formula  space group  system  theory  remark  result
LuIr3B2  P6/mmm, no. 191  neutral Lu-site vacancy, 36-site supercell  vdW-DF  -  electronic density of states near the Fermi level (within about 0.4 eV) 0.358 states/eV per atom
AuNiSb  F-43m, no. 216  Hg substituting for Au, substitution level 1/8  SCAN+rVV10  -  electronic density of states near the Fermi level (within about 0.4 eV) 0.508 states/eV per atom
ScV2AlO6  R3, no. 146  Zn substituting for Al, substitution level 1/4  r2SCAN+rVV10  doubtful: the run may have ended in a false, metastable or unconverged electronic or spin state  electronic density of states near the Fermi level (within about 0.4 eV) 0.310 states/eV per atom; largest local magnetic moment (spin contribution) 1.665 μB
Ti3Mo4RuN8  Cm  neutral Ti vacancy (site 2 of 3), 32-atom cell  DFT-PBEsol  -  electronic density of states near the Fermi level (within about 0.4 eV) 0.351 states/eV per atom
Mg2ZrRh  F-43m, no. 216  neutral Mg-site vacancy (next to 4 Mg and 4 Zr), 32-site supercell  rMGGAC  -  electronic density of states near the Fermi level (within about 0.4 eV) 0.661 states/eV per atom
HfWTi2O8  P-4m2, no. 115  Nb substituting for W, substitution level 1/4  DFT-HSE06  -  electronic density of states near the Fermi level (within about 0.4 eV) 0.160 states/eV per atom
NiAs-type AlAs  P63/mmc  -  DFT-HSE06  -  electronic density of states near the Fermi level (within about 0.4 eV) 0.147 states/eV per atom
TiMo4  R-3m  Ag substituting for Ti, 1 in 7  DFT-PBEsol  -  electronic density of states near the Fermi level (within about 0.4 eV) 0.649 states/eV per atom
Ti2IrRhCo2Al2  P-4m2, no. 115  Cu substituting for Co (site 1 of 2), substitution level 1/8  DFT-HSE06  -  electronic density of states near the Fermi level (within about 0.4 eV) 0.266 states/eV per atom; electron spin polarization in an energy window around EF 65.89 %; cell spin magnetic moment 6.001 μB; largest local magnetic moment (spin contribution) 1.580 μB
Ta2WVS8  P3m1, no. 156  -  HSE06+D3(BJ)  -  electronic density of states near the Fermi level (within about 0.4 eV) 0.300 states/eV per atom; electron spin polarization in an energy window around EF 6.66 %; largest local magnetic moment (spin contribution) 1.200 μB
NbAu2  P6/mmm  Pt substituting for Au, 5.56% Pt  DFT-HSE06  -  electronic density of states near the Fermi level (within about 0.4 eV) 0.249 states/eV per atom
In2PSb  Amm2, no. 38  -  N12  -  electronic density of states near the Fermi level (within about 0.4 eV) 0.407 states/eV per atom
CrCo8  I4/mmm, no. 139  -  mBEEF  -  electronic density of states near the Fermi level (within about 0.4 eV) 0.865 states/eV per atom; electron spin polarization in an energy window around EF -6.46 %; largest local magnetic moment (spin contribution) 2.583 μB
V11Ir  C2/m  neutral V vacancy (site 1 of 5), 24-atom cell  DFT-r2SCAN  -  electronic density of states near the Fermi level (within about 0.4 eV) 1.239 states/eV per atom
Fe12PtPd3  Im-3m, no. 229  Cu substituting for Pd, substitution level 1/6  DFT-r2SCAN  -  electronic density of states near the Fermi level (within about 0.4 eV) 0.842 states/eV per atom; electron spin polarization in an energy window around EF -70.19 %; cell spin magnetic moment 71.52 μB; largest local magnetic moment (spin contribution) 2.971 μB
V3Mo5N8  P-3m1, no. 164  Cl substituting for N (next to 3 Mo and 3 V), substitution level 1/16  DFT-HSE06  -  electronic density of states near the Fermi level (within about 0.4 eV) 0.298 states/eV per atom
Ti3VC2P2  P3m1, no. 156  neutral vanadium-on-Ti antisite (site 3 of 3), 32-site supercell  r2SCAN+D3(BJ)  -  electronic density of states near the Fermi level (within about 0.4 eV) 0.411 states/eV per atom
Nb2VO6  P4_2/mnm, no. 136  In substituting for vanadium, substitution level 1/4  DFT-PBEsol  not the ground state  electronic density of states near the Fermi level (within about 0.4 eV) 0.419 states/eV per atom; electron spin polarization in an energy window around EF 24.60 %; cell spin magnetic moment 7.737 μB; largest local magnetic moment (spin contribution) 1.540 μB
Ba5Ge2Bi  Fmmm  Al substituting for Ge, 1 in 8  DFT-HSE06  -  electronic density of states near the Fermi level (within about 0.4 eV) 0.409 states/eV per atom
Ti3W5  C2/m  neutral W-on-Ti antisite (next to 8 Ti and 6 W), 24-atom cell  DFT-PBEsol  -  electronic density of states near the Fermi level (within about 0.4 eV) 0.913 states/eV per atom
La4BiAs2  P2_1/m, no. 11  P substituting for As, substitution level 1/8  DFT-PBEsol  -  electronic density of states near the Fermi level (within about 0.4 eV) 0.761 states/eV per atom
MgCu6Zn6  P6/mmm  -  DFT-r2SCAN  -  electronic density of states near the Fermi level (within about 0.4 eV) 0.265 states/eV per atom
TaAl2  Pnma, no. 62  Mn substituting for Ta, substitution level 1/8  DFT-r2SCAN  -  electronic density of states near the Fermi level (within about 0.4 eV) 0.351 states/eV per atom; electron spin polarization in an energy window around EF -4.14 %; cell spin magnetic moment 3.381 μB; largest local magnetic moment (spin contribution) 3.383 μB
Ca2Zn7In  C222, no. 21  -  DFT-r2SCAN  -  electronic density of states near the Fermi level (within about 0.4 eV) 0.403 states/eV per atom
MnP-type NiSi  Pnma, no. 62  -  optPBE-vdW  -  electronic density of states near the Fermi level (within about 0.4 eV) 0.284 states/eV per atom
ZrTiSi  P31m  Ga substituting for Si (next to 6 Ti and 3 Zr), 1 in 9  DFT-r2SCAN  -  electronic density of states near the Fermi level (within about 0.4 eV) 0.755 states/eV per atom
RuRhCoAl3  P4mm, no. 99  -  DFT-PBEsol  -  electronic density of states near the Fermi level (within about 0.4 eV) 0.432 states/eV per atom
Sc3Pd2Ni  P4/mmm, no. 123  Au substituting for Pd, substitution level 1/8  DFT-PBEsol  -  electronic density of states near the Fermi level (within about 0.4 eV) 0.712 states/eV per atom
B2 CoAl  Pm-3m, no. 221  In substituting for Al, substitution level 1/16  DFT-HSE06  -  electronic density of states near the Fermi level (within about 0.4 eV) 0.252 states/eV per atom
PtNi3Ge2  P4mm, no. 99  Ga substituting for Ge (next to 5 Ni and 4 Pt), 25% Ga substitution  LDA (VWN)  -  electronic density of states near the Fermi level (within about 0.4 eV) 0.354 states/eV per atom
Ti5Al11  P4mm, no. 99  Pb substituting for Al (site 7 of 7), substitution level 1/22  OFR2  -  electronic density of states near the Fermi level (within about 0.4 eV) 0.465 states/eV per atom
TiV2Mn  Immm  -  DFT-PBEsol  -  electronic density of states near the Fermi level (within about 0.4 eV) 1.025 states/eV per atom